r²SCAN predicts that orthorhombic MgAlSi (Pnma) has a volume of 17.4 Å³ per atom.